Calculations on a Ga atom (bonded to 5 O; 3.55 Å from the defect) at interstitial H (charge -1; as H on metal; nearest metals In at 1.8 Å, In at 1.8 Å, Ga at 2.7 Å, Ga at 3.1 Å and In at 3.2 Å) in non-crystalline InGaZnO4 with HSE06 on r²SCAN geometries (remark: such values missed their lab check; a learned potential made the glass; usually not the lowest form at this charge) yield a quadrupole coupling C_Q of ⁷¹Ga of -9.6 MHz.